Computed values

When Na incorporated on the Ba sublattice in trigonal barium disilicide (P3̄m1, no. 164) (16.7% Na doping) is calculated with r2SCAN meta-GGA, the density of states within about 0.4 eV of the Fermi level is 0.269 states/eV per atom.